Calculated properties

Within DFT-r2SCAN, substitutional osmium on the carbon site in orthorhombic Mo<sub>2</sub>C in Pbcn (chemical potentials bounded by the elemental phases or spontaneous vacancy formation, competing compounds not considered) (remark: not checked against measurements) is found to have a dissolution energy of Os from bulk Os (Mo-rich) of 5.07 eV and a dissolution energy of Os from bulk Os (C-rich) of 5.58 eV.
Within RPBE on r2SCAN geometries, interstitial niobium in cubic Mo<sub>3</sub>Si in Pm-3n (remark: not checked against measurements; it pushes an atom of Mo off its site) is found to have a heat of solution of Nb from bulk niobium of 6.83 eV.
Substitutional silicon on the iridium site in tetragonal IrO<sub>2</sub> in P4<sub>2</sub>/mnm was studied in optB86b-vdW on r2SCAN geometries (remark: not checked against measurements), where its solution energy of Si relative to bulk Si and bulk Ir equals -4.57 eV.
One Kr atom in GeS<sub>2</sub> with an amorphous structure (energetically preferred site in one glass model, centered 2.97 Å from the nearest atom of the unperturbed network, closest approach Kr–S at 3.50 Å) was studied in rev-vdW-DF2 on r2SCAN+rVV10 geometries (remark: not checked against measurements; a learned potential made the glass), where its ΔE<sub>sol</sub> (free gas → dissolved state, negative if exothermic) equals -0.04 eV.
Within optB86b-vdW on r2SCAN geometries, K on Rh's site in RhAl in Pm-3m (rich limits set by the pure elements or spontaneous vacancies, ignoring other compounds) (remark: not checked against measurements; may not be converged with the cell's size) is found to have a dissolution energy of K from bulk K (Rh-rich) of 6.50 eV and a dissolution energy of K from bulk K (Al-rich) of 4.77 eV.
Substitutional zirconium on the niobium site in cubic NbC in Fm-3m was studied in PBEsol on r2SCAN geometries (remark: not checked against measurements; the ideal crystal is unstable in this method), where its solution energy of Zr relative to bulk Zr and bulk Nb equals -0.66 eV.
He trapped at a vacancy of Si in orthorhombic ZrSi<sub>2</sub> in Cmcm (most stable inequivalent Si site, He with 4 Zr + 6 Si neighbours, including the vacancy formation energy, gaseous He reference, Si removed to elemental Si) was studied in PBEsol on rescaled r2SCAN geometries (remark: not checked against measurements), where its energy of solution ΔE<sub>sol</sub> (ZPE not included) equals 2.54 eV and its solution energy including r2SCAN zero-point energy equals 2.60 eV.
Interstitial boron in hexagonal MoP in P-6m2 (most stable position, B coordination: 3 P + 6 Mo, B precursor: B<sub>2</sub>H<sub>6</sub>, by-product: H<sub>2</sub>) was studied in r2SCAN+rVV10 on rescaled r2SCAN geometries (remark: not checked against measurements), where its energy of solution ΔE<sub>sol</sub> (ZPE not included) equals 2.48 eV and its solution energy including r2SCAN zero-point energy equals 2.13 eV.